Calculated properties

* amorphous HfO2 with 6.7 OH per nm², reaction [C5HF6O2]* + HfCl4 → Cl* + [C5HF6O2]HfCl3* at a full inhibitor layer of hexafluoroacetylacetone (enol) (bound by Hhfac + OH* → C5HO2F6* + H2O; 2.5 per nm²), less one molecule per cell,, 1.19 nm² cell, gas at 10 Pa: transition-state theory on HSE06-D3(BJ)//r²SCAN+rVV10 (remark: not checked against measurements; a lower path may exist; from a constrained structure, not a true saddle; in the adsorbed product the ligand only bridges to the surface; one patch of a glass that a learned potential made; the product can fall back, so it assumes a further step that takes 1 s; the reference layer relaxed to a lower form; the top may be a constrained point on the way into the layer; the top of the way in, as none of the reaction's own was located; with estimated vibrations) log10 of the net rate per site in s⁻¹, ignoring competing reactions (150 °C) -4.2, log10 of the net rate per site in s⁻¹, ignoring competing reactions (250 °C) -3.5, log10 of the net rate per site in s⁻¹, ignoring competing reactions (350 °C) -3.2
* α-cristobalite SiO2(101) with 4.9 single silanols per nm², reaction Mo(PhEt)2 → Mo(PhEt)* + PhEt (Mo(PhEt)2 = bis(ethylbenzene)molybdenum), 1.63 nm² cell, gas at 10 Pa: transition-state theory on ωB97M-V//r²SCAN+rVV10 (remark: r2SCAN+rVV10 missed its lab check on sticking probabilities; a lower path may exist; the products lie above the transition state) log10 of the rate constant of the reaction from the adsorbed state in s⁻¹ (250 °C) -12.6
* clean (111) facet of Cu, reaction C4H3S* + H2O → thiophene + OH* at a full inhibitor layer of thiophene (bound by thiophene → C4H3S* + ½ H2; 4.7 per nm²), 1.48 nm² surface unit cell: rev-vdW-DF2//r²SCAN+rVV10 (remark: r2SCAN+rVV10 missed its lab check on layers' densities and losses; the reference surface relaxed to a lower form; the surface rearranged as it relaxed) reaction energy (from the separated reactants to the adsorbed products) -0.63 eV, reaction energy (from the separated reactants to the separated products) -0.09 eV, desorption energy of the gaseous product 0.54 eV
* clean (0001) facet of Ru, reaction CoCp2 → Co(C5H5)* + C5H5* (CoCp2 = bis(cyclopentadienyl)cobalt) at a full inhibitor layer of bis(dimethylamino)dimethylsilane (bound by SiMe2(NMe2)2 → SiC6H17N2* + ½ H2; 1.9 per nm²), 1.57 nm² periodic slab, gas held at 10 Pa: transition-state theory on rev-vdW-DF2//r²SCAN+rVV10 (remark: not checked against measurements; from a constrained structure, not a true saddle; the inhibitors move aside, over an unknown barrier; with estimated vibrations) log10 of the rate constant of the reaction from the adsorbed state in s⁻¹ (250 °C) 1.2
* amorphous MoO3, OH coverage 4.1 nm⁻² (native MoOx model), reaction Ru(tmm)(CO)3 → Ru(tmm)(CO)2* + CO (Ru(tmm)(CO)3 = tricarbonyl(trimethylenemethane)ruthenium) at a full inhibitor layer of acetic acid (bound by AcOH + OH* → C2H3O2* + H2O; 4.1 per nm²), less one molecule per cell,, 1.46 nm² surface unit cell: HSE06-D3(BJ)//r²SCAN+rVV10 (remark: not checked against measurements; a structure isn't fully relaxed; from a constrained structure, not a true saddle; one patch of a glass that a learned potential made; the reference layer relaxed to a lower form) shift of the transition-state energy by the inhibitor (inhibited less uninhibited surface, each at its best site) 0.20 eV
* clean (0001) facet of Co, reaction Ru(tmm)(CO)3 → Ru(tmm)(CO)2* + CO* (Ru(tmm)(CO)3 = tricarbonyl(trimethylenemethane)ruthenium) at a full inhibitor layer of butylphosphonic acid (bound by BuPO3H2 → PC4H10O3* + ½ H2; 5.4 per nm²), 1.47 nm² periodic slab, gas held at 10 Pa: transition-state theory on optB88-vdW//r²SCAN+rVV10 (remark: not checked against measurements; a surface atom is drawn up, over an unknown barrier; from a constrained structure, not a true saddle; with estimated vibrations) Arrhenius activation energy of the reaction from the adsorbed state (250 °C) 4.24 eV, log10 of the rate constant of the reaction from the adsorbed state in s⁻¹ (250 °C) -28.4, log10 of the reaction probability per collision (250 °C) -42.7
* bare W(110), reaction [C4H9S]* + Ta(NtBu)(NMe2)3 → NMe2* + [C4H9S]Ta(NtBu)(NMe2)2 (Ta(NtBu)(NMe2)3 = (tert-butylimido)tris(dimethylamido)tantalum) at a full inhibitor layer of butanethiol (bound by BuSH → C4H9S* + ½ H2; 6.1 per nm²), less one molecule per cell,, 1.48 nm² cell: r²SCAN+rVV10 (remark: not checked against measurements; from a constrained structure, not a true saddle; the reference layer relaxed to a lower form) transition-state energy (relative to the separated reactants) 5.06 eV, activation barrier (from the adsorbed state) 5.80 eV
* H/Si0.5Ge0.5(100)-(2×1) (two H per dimer, one on each atom), reaction Ge-H* + MoF6 → Ge-F* + MoHF5, 1.22 nm² surface unit cell: rev-vdW-DF2//r²SCAN+rVV10 (remark: not checked against measurements; one random arrangement of the alloy) reaction energy (from the separated reactants to the adsorbed products) 0.27 eV, reaction energy (from the separated reactants to the separated products) 0.91 eV, desorption energy of the gaseous product 0.64 eV
* amorphous WO3 with 4.1 OH per nm² (a model of tungsten's native oxide), carrying the product of O-H* + MoO2Br2 → O-MoO2Br* + HBr, reaction MoO2Br* + H2 → (MoO2Br·H2)* (with its H-H bond parted), 1.46 nm² cell, gas at 10 Pa: transition-state theory on optB88-vdW//r²SCAN+rVV10 (remark: not checked against measurements; a spin crossing wasn't calculated; one patch of a glass that a learned potential made; the path was followed in a higher electronic state; the product can fall back, so it assumes a further step that takes 1 s; with estimated vibrations) log10 of the net rate per site in s⁻¹, ignoring competing reactions (150 °C) -18.1, log10 of the net rate per site in s⁻¹, ignoring competing reactions (250 °C) -14.1, log10 of the net rate per site in s⁻¹, ignoring competing reactions (350 °C) -12.4, log10 of the net rate per site in s⁻¹, ignoring competing reactions (450 °C) -12.2
* amorphous Al2O3 film surface with an areal OH density of 7.2/nm², reaction O-H* + MoO2(acac)2 → O-MoO2(acac)* + Hacac (MoO2(acac)2 = bis(acetylacetonato)dioxomolybdenum) at a full inhibitor layer of acetylacetone (enol) (bound by Hacac + OH* → C5H7O2* + H2O; 3.6 per nm²), 1.11 nm² surface unit cell: r²SCAN+rVV10 (remark: not checked against measurements; crowded by its periodic images; one patch of a glass that a learned potential made; the slab has a lower form) activation barrier (from the adsorbed state) 2.38 eV
* bare TiN(100), Mo(CO)6 adsorbed on a full inhibitor layer of butanethiol (bound by BuSH → C4H9S* + ½ H2; 5.6 per nm²), 1.78 nm² cell, gas at 10 Pa: transition-state theory on optB88-vdW//r²SCAN+rVV10 (remark: not checked against measurements; its electronic state is in doubt; the reference layer relaxed to a lower form; with estimated vibrations) log10 of the equilibrium fractional coverage by the intact molecule, ignoring reactions (250 °C) -9.3
* amorphous Ta2O5 film surface with an areal OH density of 4.7/nm², MoCl5 adsorbed on a full inhibitor layer of trimethoxy(propyl)silane (bound by Si(nPr)(OMe)3 + H* → SiC5H13O2* + CH4O; 1.6 per nm²), 1.27 nm² surface unit cell: transition-state theory on r²SCAN+rVV10 (remark: not checked against measurements; one patch of a glass that a learned potential made; the slab has a lower form; with estimated vibrations) Arrhenius activation energy of molecular desorption (400 °C) 1.16 eV, log10 of the prefactor of molecular desorption in s⁻¹ (400 °C) 17.6, log10 of the rate constant of molecular desorption in s⁻¹ (250 °C) 6.5, log10 of the rate constant of molecular desorption in s⁻¹ (400 °C) 9.0, log10 of the rate constant of molecular desorption in s⁻¹ (550 °C) 10.5
* hydroxylated wurtzite ZnO(0001), with 5.6 bridging OH per nm², MoCl5 adsorbed on a full inhibitor layer of (dimethylamino)trimethylsilane (bound by SiMe3(NMe2) + H* → SiC3H9* + C2H7N; 2.8 per nm²), 1.44 nm² cell: r²SCAN+rVV10 (remark: not checked against measurements; the polar slab has an unscreened field) molecular adsorption energy (negative if bound) -0.48 eV
* H-terminated Ge(100)-(2×1), one H per surface dimer atom, reaction Ge-H* + SiHCl3 → Ge-Cl* + SiH2Cl2, 1.28 nm² surface unit cell: HSE06-D3(BJ)//r²SCAN+rVV10 (remark: not checked against measurements) reaction energy (from the separated reactants to the adsorbed products) -0.27 eV, reaction energy (from the separated reactants to the separated products) 0.10 eV, desorption energy of the gaseous product 0.36 eV
* bare c-TaN(100) (distorted), reaction butanal → C4H7O* + H* (by C-H scission, on the surface's metal atoms), 1.54 nm² surface unit cell: optB88-vdW//r²SCAN+rVV10 (remark: not checked against measurements; a structure isn't fully relaxed; its electronic state is in doubt; the ideal slab's distortion is peculiar to this cell) reaction energy (from the separated reactants to the adsorbed products) -2.15 eV
* bare Mo(110), MoCl5 adsorbed on a full inhibitor layer of pinacolborane (bound by HBpin → BC6H12O2* + ½ H2; 2.6 per nm²), 1.54 nm² cell: transition-state theory on rev-vdW-DF2//r²SCAN+rVV10 (remark: not checked against measurements; each molecule is taken to wait as the bound ion; the adsorbed precursor is ionized, so this holds only at about one per cell; with estimated vibrations) log10 of the rate constant of molecular desorption in s⁻¹ (250 °C) 0.5
* amorphous TiO2 film surface with an areal OH density of 4.1/nm², reaction O-[C3H9Si]* + TiCl4 → O-TiCl3* + [C3H9Si]Cl at a full inhibitor layer of (dimethylamino)trimethylsilane (bound by SiMe3(NMe2) + H* → SiC3H9* + C2H7N; 3.4 per nm²), less one molecule per cell,, 1.46 nm² surface unit cell: optB88-vdW//r²SCAN+rVV10 (remark: not checked against measurements; one patch of a glass that a learned potential made) transition-state energy (relative to the separated reactants) 0.28 eV, activation barrier (from the adsorbed state) 1.21 eV, reaction energy (from the separated reactants to the adsorbed products) -0.18 eV, reaction energy (from the separated reactants to the separated products) 0.14 eV